Simulation summary

formula, space group, theory, TCR at 300 K [% per K], volume resistivity at 77 K [uOhm cm], lowest 8 nm nanowire resistivity among the three axes at 300 K [uOhm cm], electronic mean free path λ at T = 300 K weighted by contribution to the current [nm], Drude relaxation time at 300 K [fs], electronic heat conductivity λe at 300 K by the Wiedemann–Franz–Lorenz law [W m-1 K-1]
TaPt3, "Pmmn, #59", PBEsol with spin–orbit coupling, 0.35, 8.1, 48, 4.9, 11, 16
Nb5B6, "Cmmm, #65", DFT-r2SCAN, 0.46, 0.81, 24, 11, 15, 59
CaLaPtZn, Amm2, PBEsol with spin–orbit coupling, 0.34, 10, 71, 5.6, 11, 15
Y4PdGa12, "Im-3m, #229", DFT-r2SCAN, 0.36, 4.6, 57, 11, 14, 27
TiW3, "P4/mmm, #123", DFT-r2SCAN, 0.37, 1.3, 17, 7.9, 10, 77
ScTe2, "Immm, #71", PBEsol with spin–orbit coupling, 0.35, 6.2, 17, 7.1, 10, 21
LaOsSi3, I4mm, PBEsol with spin–orbit coupling, 0.38, 3.9, 36, 6.4, 10, 24
Ta2Ge, "I4/mcm, #140", PBEsol with spin–orbit coupling, 0.35, 15, 82, 3.5, 9.1, 9.1
Sc5As4S, "Immm, #71", DFT-r2SCAN, 0.39, 1.7, 36, 15, 22, 41
tricopper silicide, "I4/mmm, #139", DFT-r2SCAN, 0.38, 0.75, 16, 16, 16, 130
CaBi, "P63/mmc, #194", PBEsol with spin–orbit coupling, 0.35, 3.6, 8.4, 13, 15, 41
Cr3Si-type Nb3Sb, -, PBEsol with spin–orbit coupling, 0.37, 8.4, 94, 5.7, 14, 11
La3V2N6, "I4/mmm, #139", DFT-r2SCAN, 0.44, 6.4, 64, 4.8, 10, 10
ScZrBi, P4/nmm, PBEsol with spin–orbit coupling, 0.35, 9.0, 52, 3.3, 8.6, 14
PaPt3, "P63/mmc, #194", PBEsol with spin–orbit coupling, 0.34, 7.0, 55, 7.2, 15, 22
Mg2Rh4GaSn, "P4/mmm, #123", DFT-r2SCAN, 0.37, 0.61, 32, 57, 57, 180